[r²SCAN+rVV10] cubic LaB6(111) grown on hexagonal Zr3Al3C5(0001): work per unit area to separate the interface into two free surfaces = 2.23 J m-2, d_min (film–substrate) = 2.27 angstrom, work function of LaB6 minus that of Zr3Al3C5 = 1.14 eV